Computed values

* ordered PbMo0.5W0.5O4 (I-4): r²SCAN (remark: doubtful: it includes the strain energy of another functional's geometry) excess enthalpy over a mechanical mixture of I41/a PbWO4 and I41/a PbMoO4 0.163 meV/atom